Simulation summary

the reaction Ir(acac)(CO)2* → Ir(CH3C(O)CC(CH3)O)(CO)2* + H* on Ir(211) precovered with 7.7 CO per nm², 1.82 nm² cell, acac: acetylacetonate | optB88-vdW//rev-vdW-DF2 (remark: the same calculation in rev-vdW-DF2 missed its lab check on clean surfaces' barriers; the barrier may be far too high, as the path may not begin at the reactant's lowest pose) | E_a,app (from the gas-phase reactant): -1.19 eV | coverage-induced shift of the transition-state energy from its clean-surface value, both relative to the gas phase: 1.93 eV
dissociation of adsorbed CH3CH(CH3)OH into CH3CH(CH3)O* and H* on Ru(0001) bearing 1.3 hexafluoroacetylacetonate per nm², 1.59 nm² cell, hfac: hexafluoroacetylacetonate | RPBE//rev-vdW-DF2 (remark: the barrier may be too high, as the path starts above the reactants' lowest state; any barrier to entering the layer is left out) | E_a,app (from the gas-phase reactant): 0.91 eV
reaction Rh(hfac)(CO)2* → Rh(hfac)(CO)* + CO* on Rh(211) precovered with 5.6 NH per nm², 1.78 nm² cell, hfac: hexafluoroacetylacetonate | RPBE//rev-vdW-DF2 (remark: the top lies below the separated reactants or products) | E_a,app (from the gas-phase reactant): -0.46 eV
reaction SiH4* → SiH3* + H* on Si-terminated CoSi2(111) precovered with 2.7 Me-amd per nm², 1.49 nm² cell, Me-amd: N,N'-dimethylacetamidinate | rev-vdW-DF2 (remark: this method missed its lab check on clean surfaces' barriers; the layer has a lower arrangement that the search missed; counts from the reactant's rearranged layer) | E_a,app (from the gas-phase reactant): 0.35 eV
dissociation of adsorbed MoO2F2 into adsorbed MoOF2 and O on O-precovered Mo(110) (10.7 O atoms per nm²), simulation cell of 1.12 nm² in the surface plane | optB88-vdW//rev-vdW-DF2 (remark: the same calculation in rev-vdW-DF2 missed its lab check on clean surfaces' barriers; the layer has a lower arrangement that the search missed; the barrier may be far too high, as the path may not begin at the reactant's lowest pose; the layer rearranges into a higher form than its reference, and a lower one may exist) | E_a,app (from the gas-phase reactant): -1.59 eV
the reaction Al(C2H5)2(acac)* → Al(C2H5)(acac)* + C2H5* on Al/Cu-terminated θ-CuAl2(101), acac: acetylacetonate | RPBE//rev-vdW-DF2 (remark: the saddle has no imaginary mode on a rigid slab; the surface itself rearranges; the barrier may be too low, as DFT didn't follow the whole path; the barrier may be far too high, as the path may not begin at the reactant's lowest pose) | E_a,app (from the gas-phase reactant): 1.81 eV
adsorbed SiH3N(CH3)2 → adsorbed SiH2N(CH3)2 + adsorbed H on Ni/Si-terminated NiSi(111) bearing 1.9 acac ligands per nm², 1.54 nm² cell, acac: acetylacetonate | optB88-vdW//rev-vdW-DF2 (remark: the same calculation in rev-vdW-DF2 missed its lab check on clean surfaces' barriers; the saddle has no imaginary mode on a rigid slab) | E_a,app (from the gas-phase reactant): -0.27 eV
the reaction SiH3CH3* → SiH2CH3* + H* on Si-terminated C54-TiSi2(111) precovered with 10.3 Cl per nm², 1.36 nm² cell | r²SCAN+rVV10//rev-vdW-DF2 (remark: the same calculation in rev-vdW-DF2 missed its lab check on clean surfaces' barriers; the layer has a lower arrangement that the search missed; the barrier may be too high, as the path starts above the reactants' lowest state; the surface itself rearranges; counts from the reactant's rearranged layer; the top may be too high, as its layer is in a higher form than the reactant's; may include a further rebuilding of the surface) | E_a,app (from the gas-phase reactant): 1.36 eV
reaction Al(CH3CH(CH2)CH3)2(iPr-amd)* → Al(CH3CH(CH2)CH3)(iPr-amd)* + CH3CH(CH2)CH3* on Al-terminated NiAl(100), iPr-amd: N,N'-diisopropylacetamidinate | RPBE//rev-vdW-DF2 | E_a,app (from the gas-phase reactant): 1.54 eV